First-principles data

## methyl-terminated amorphous SiO2 with residual OH (2.8 Si-CH3 and 1.4 OH per nm²), a model of SiOCH, bis(ethylcyclopentadienyl)ruthenium adsorbed on a full inhibitor layer of (dimethylamino)trimethylsilane (bound by SiMe3(NMe2) + H* → SiC3H9* + C2H7N; 0.7 per nm²), 1.45 nm² cell, gas at 10 Pa
transition-state theory on optB88-vdW//r2SCAN+rVV10 results
remark: not checked against measurements; one patch of a glass that a learned potential made; the slab may have a lower form; with estimated vibrations
log10 of the equilibrium fractional coverage by the intact molecule, ignoring reactions (250 °C): -5.7

## ZnInGaO4 (R3m), Ti on Zn's site, ordered model, charge +2
PBEsol results
remark: its small supercell probably lowers the symmetry
on-site force constant of Ti (softest direction): 25.1 eV/Å²
on-site force constant of Ti (intermediate direction): 30.1 eV/Å²
on-site force constant of Ti (stiffest direction): 30.2 eV/Å²